We ran rev-vdW-DF2 on the band of the antisymmetric deformation of CH3 bonded to Si (6 modes per cell) at the reacting site before the step O-SiMe3* + Si2Cl6 → O-Si(SiCl3)Cl2* + SiMe3Cl (earlier: SiMe3(NMe2) binds at O-H and loses NMe2 as HNMe2; SiCl3 = trichlorosilyl) on α-cristobalite SiO2(101) with 4.9 single silanols per nm² (1.6 nm² cell) (remark: not checked against measurements) and found that its IR intensity per cell with the field normal to the surface is 9.2 km/mol.